Computed values

r²SCAN+rVV10 run on BaZn2 [Imma] finished: rigidity modulus = 10 GPa, elastic modulus = 28 GPa
r²SCAN run on ThRhSi3 [I4mm] finished: rigidity modulus = 67 GPa, elastic modulus = 172 GPa
r²SCAN run on D022 TaPd3 [I4/mmm] finished: rigidity modulus = 92 GPa, elastic modulus = 245 GPa
r²SCAN run on TiZnAl2 [P4/mmm] finished: rigidity modulus = 90 GPa, elastic modulus = 214 GPa
r²SCAN run on Pd7In [I4/mmm] finished: rigidity modulus = 41 GPa, elastic modulus = 113 GPa
r²SCAN run on Sc2SnSb [Cmcm] finished: rigidity modulus = 37 GPa, elastic modulus = 94 GPa
r²SCAN+rVV10 run on Tl5Cu14Se10 [C2/m] finished: rigidity modulus = 18 GPa, elastic modulus = 49 GPa
r²SCAN+rVV10 run on Cd5Te4Se [I-4] finished: rigidity modulus = 14 GPa, elastic modulus = 37 GPa
r²SCAN run on layered Li2MnO3 finished: rigidity modulus = 91 GPa, elastic modulus = 220 GPa
r²SCAN run on W2Mo5 [R-3m] finished: rigidity modulus = 138 GPa, elastic modulus = 356 GPa
r²SCAN run on Ni4ZnGa3 [R3] finished: rigidity modulus = 44 GPa, elastic modulus = 121 GPa
r²SCAN run on pyrochlore bismuth platinate finished: rigidity modulus = 83 GPa, elastic modulus = 218 GPa
r²SCAN run on NiCuGa4 [I4/mcm] finished: rigidity modulus = 30 GPa, elastic modulus = 81 GPa
GGA-PBEsol run on CaCuAs2O7 [P2_1/c] finished: rigidity modulus = 37 GPa, elastic modulus = 95 GPa
r²SCAN run on CuGa5O8 [F-43m] finished: rigidity modulus = 65 GPa, elastic modulus = 174 GPa
r²SCAN run on BaPd6Ga4 [P-6m2] finished: rigidity modulus = 39 GPa, elastic modulus = 106 GPa
r²SCAN+rVV10 run on fresnoite-type Rb2V3O8 finished: rigidity modulus = 23 GPa, elastic modulus = 60 GPa
r²SCAN run on Sr3Cu2In3 [C2/m] finished: rigidity modulus = 18 GPa, elastic modulus = 46 GPa
r²SCAN+U run on mullite-type YMn2O5 finished: rigidity modulus = 90 GPa, elastic modulus = 231 GPa
r²SCAN run on ScNi2Ga [Fm-3m] finished: rigidity modulus = 57 GPa, elastic modulus = 151 GPa
r²SCAN+rVV10 run on 1T-Gd2CCl2 finished: rigidity modulus = 23 GPa, elastic modulus = 58 GPa
r²SCAN+rVV10 run on barium azide (Ba(N3)2) [P2_1/m] finished: rigidity modulus = 12 GPa, elastic modulus = 32 GPa
r²SCAN run on Ni5Ir6 [P-1] finished: rigidity modulus = 146 GPa, elastic modulus = 376 GPa
r²SCAN run on Ti4CN3 [Pm-3m] finished: rigidity modulus = 210 GPa, elastic modulus = 507 GPa
r²SCAN run on Ti4GaC3 [P6_3/mmc] finished: rigidity modulus = 149 GPa, elastic modulus = 353 GPa
r²SCAN run on AcTe2S [Cmcm] finished: rigidity modulus = 21 GPa, elastic modulus = 53 GPa
r²SCAN+rVV10 run on hafnium silicon telluride (HfSiTe) [P4/nmm] finished: rigidity modulus = 43 GPa, elastic modulus = 103 GPa
r²SCAN+D4 run on 2H-MoTe2 [P63/mmc] finished: rigidity modulus = 28 GPa, elastic modulus = 67 GPa
GGA-PBEsol run on Ce3AlN [Pm-3m] finished: rigidity modulus = 50 GPa, elastic modulus = 124 GPa
r²SCAN run on Nd3Ni6Ga2 [Im-3m] finished: rigidity modulus = 45 GPa, elastic modulus = 116 GPa
r²SCAN+D4 run on tetradymite (Bi2Te2S) [R-3m] finished: rigidity modulus = 17 GPa, elastic modulus = 42 GPa
GGA-PBEsol run on BaNbS3 [P6_3/mmc] finished: rigidity modulus = 16 GPa, elastic modulus = 44 GPa